{"formula": "triclinic B₄La₂O₉", "sg": "P-1, no. 2", "case": "600 K", "xc": "r2SCAN", "median free path (heat carriers) [nm]": 26, "median speed (heat carriers) [km/s]": 3.6, "median lifetime (heat carriers) [ps]": 6.0}
{"formula": "rhombohedral B₂BaGeO₆", "sg": "R-3, no. 148", "case": "300 K", "xc": "r2SCAN", "cubic forces at classical thermal displacements percent of harmonic": 13, "four phonon percent of heat carrying phonons scattering": 11, "tunnelling percent of conductivity": 4}